Simulation summary

| Formula | Space group | System | Theory | Result |
|---|---|---|---|---|
| Sr<sub>2</sub>Zr<sub>2</sub>Sb<sub>3</sub>Cl<sub>3</sub> | Amm2, No. 38 | - | PET-OMAD-S (machine-learned potential) | E<sub>f</sub> -1.20 eV/atom |
| SnCdS2 | P4/mmm | - | DFT (PBE) | elastic stiffness c13 29.38 GPa; elastic stiffness c33 121.9 GPa; elastic stiffness c44 22.40 GPa; Voigt-Reuss-Hill Poisson ratio ν<sub>VRH</sub> 0.288; polycrystalline longitudinal sound velocity 4.336 km s⁻¹; shear sound speed (polycrystalline) 2.365 km s⁻¹ |
| Na<sub>2</sub>WMn<sub>3</sub>O<sub>8</sub> | C2/c, No. 15 | - | r2SCAN meta-GGA | net magnetization 0.93 Bohr magnetons per atom |
| Hf1 O6 Ru1 Sr2 | I4/m, #87 | biaxial ε∥ = +1%, (001) plane | DFT (PBE) | calculated band gap 0.00 eV |